## AuGa5Te8 (P-42m), neutral Li interstitial, 28-atom cell, from the pure elements
r2SCAN results
formation energy: -0.70 eV

## Ni-Cu-Al compound NiCu5Al4 (Cm, no. 8), (010) surface, 6.1 Å thin film
r2SCAN results
surface energy: 1.55 J/m2

## Ca-Mg-Al compound Ca3Mg2Al7 (C2/m, no. 12), (100) surface, 4.6 Å thin film
r2SCAN results
work function: 3.43 eV

## MgCdHg2Se4 (P4mm)
PBEsol results
volume: 22.4 Å³/atom

## Ta-Pd compound TaPd2 (Immm, no. 71), vanadium replacing Pd, 1-in-18 replacement
PBEsol results
substitution energy: 1.69 eV

## titanium tin nitride (Ti2SnN) (P63/mmc, no. 194), V_N[0], supercell size: 32 atoms, reference: pure elements
r2SCAN results
formation energy: 4.10 eV

## InGa5AlSb7 (P1), middle pair
PBEsol results
calculated gap between filled and empty levels: 0.094 eV

## Nb-Au compound Nb3Au (Pm-3n, no. 223), Y_Nb, 1-in-24 replacement
PET-MAD-S 1.6 (machine-learned potential) results
substitution energy: 0.21 eV

## In-Sn-Bi compound InSnBi, (100) surface slab, ~9 Å thick
PBEsol results
calculated band gap: 0.00 eV

## potassium iridium oxide (K2IrO4) (C2/m, no. 12)
LDA results
remark: doubtful: the smearing may have much effect on the result
spin polarisation near the Fermi level: 60.48 %
largest spin moment on one atom: 0.358 μB

## PtTiNb2S8 (P3m1), neutral Nb vacancy (site 1 of 2), 36-atom cell, from the pure elements
r2SCAN+D3(BJ)-ATM+SOC results
remark: doubtful: it includes the strain energy of another functional's geometry
formation energy: 5.53 eV

## ordered CdS0.6Te0.4 (Imm2, no. 44)
HSE06 results
volume: 29.0 Å³/atom

## Sr-Pt-Al compound Sr2PtAl (R3m, no. 160), (11-20) surface, 10.8 Å thin film
MS-B86bl results
remark: doubtful: it includes the strain energy of another functional's geometry
surface energy: 0.63 J/m2

## Zn-Al compound ZnAl (P4/nmm, no. 129), (100) surface, 4.2 Å thin film
r2SCAN results
density of states within about 0.2 eV of the Fermi level: 0.464 states/eV per atom

## Hf6NiTe2 (P31m), Br substituting for Te, 1 in 6
r2SCAN results
lattice constant a: 7.587 Å
lattice constant c: 3.652 Å
mean distance from the doped site to its 9 nearest neighbours: 2.940 Å
change in volume per atom: -0.843 %

## titanium molybdenum germanide (Ti2MoGe2) (P4/mbm, no. 127), (101) surface, 12.3 Å thin film
r2SCAN+SOC results
density of states within about 0.2 eV of the Fermi level: 0.587 states/eV per atom

## francium vanadium bromide (Fr2VBr6) (Fm-3m, no. 225), Ga_V, 1-in-4 replacement
PBEsol results
density of states within about 0.4 eV of the Fermi level: 0.450 states/eV per atom
spin polarisation near the Fermi level: 71.28 %
net spin moment of the cell: 1.999 μB
largest spin moment on one atom: 0.767 μB

## monoclinic InVO4 (C2/m), Mn substituting for In (site 2 of 2), 1 in 4
RS-DDH results
remark: doubtful
calculated widest gap near the Fermi level: 3.335 eV

## Hf4ZrS5Se5 (Cm), sheet, 2 layers
r2SCAN+rVV10 results
remark: doubtful
ionization potential: 6.04 eV

## Fe10Si, (100) film, about 10 Å thick
PBEsol results
work function: 4.13 eV

## SnGe (C2/m)
r2SCAN results
density of states within about 0.2 eV of the Fermi level: 0.398 states/eV per atom

## cubic BaF2 (Fm-3m), (110) surface, 8.7 Å film
HISS+SOC results
ionization potential: 8.71 eV

## CaLaPTe (R3m, no. 160), (11-20) surface, 10.8 Å thin film
HSE06 results
calculated smallest direct gap: 1.288 eV

## niobium boride (Nb3B2) (P4/mbm, no. 127)
r2SCAN results
lattice constant a: 6.207 Å
lattice constant c: 3.295 Å
measured: a = 6.185, c = 3.281 Å (U3Si2 type)

## Ir-Co compound Ir3Co4 (R-3m, no. 166)
PBEsol results
remark: without LO-TO splitting
highest zone-center phonon: 293 cm-1

## tetragonal CsReO4 (I41/amd, no. 141), (001) surface, 14.7 Å thin film
LDA results
ionization potential: 7.53 eV

## Sn3S4Se2 (C2/m, no. 12), freestanding sheet, 1 layer thick
r2SCAN+D3(BJ) results
mean distance to the nearest neighbour: 2.595 Å
height between the outermost atoms: 3.249 Å
lattice constant a: 3.715 Å
lattice constant b: 19.25 Å

## Hf2TiSe2Te4 (C2/m, no. 12), freestanding sheet, 1 layer thick
HSE06+D3(BJ) results
remark: doubtful: it includes the strain energy of another functional's geometry
formation energy: -0.90 eV/atom

## ordered Sn0.125Ge0.3125Si0.5625 (P1, no. 1), V_Si[0] (site 2 of 9), supercell size: 32 atoms, reference: pure elements
vdW-DF-C09 results
remark: doubtful: it includes the strain energy of another functional's geometry
formation energy: 1.31 eV

## SiO2 (Cc, no. 9), Sb_Si (site 2 of 2), 1-in-12 replacement
rev-vdW-DF2 results
net spin moment of the cell: 1.004 μB
largest spin moment on one atom: 0.225 μB

## Ni-Cu-Al compound Ni6CuAl5 (C2/m, no. 12), Ga_Ni (next to 7 Al, 1 Cu and 6 Ni), 1-in-12 replacement
HSEsol+SOC results
density of states within about 0.4 eV of the Fermi level: 0.284 states/eV per atom

## α-SrSiO3 (C2/c), Co substituting for Si (site 2 of 2), 1 in 6
PBEsol results
net spin moment of the cell: 3 μB
largest spin moment on one atom: 1.884 μB